DFT results

## InTe (space group C2/m)
PBE+D3(BJ) results
formation energy: -0.27 eV per atom
experiment: InTe (I4/mcm): formation enthalpy -17.2 kcal/mol (298 K)